Within r2SCAN, an O atom (bonded to 2 In, 1 Ga and 1 Zn; to 1 In, 1 Ga and 1 Zn without the defect; 3.55 Å from the defect) at an O vacancy holding one H (charge +1; as H on metal; the missing O was bonded to 1 In and 3 Zn; nearest metals Zn at 1.9 Å, Zn at 2.0 Å, In at 2.0 Å, Zn at 2.8 Å and Zn at 3.3 Å) in non-crystalline InGaZnO₄ (remark: not checked against measurements; a learned potential made the glass; includes a lasting rearrangement of the glass; without the cell's charged background, about 0.2 eV higher per unit of positive charge; with the core hole its sign may differ) is found to have an initial-state contribution to the O 1s binding energy shift from the average over O atoms in the defect-free film of 0.13 eV and an initial-state ΔBE(O 1s) vs. the same atom without the defect of 0.07 eV.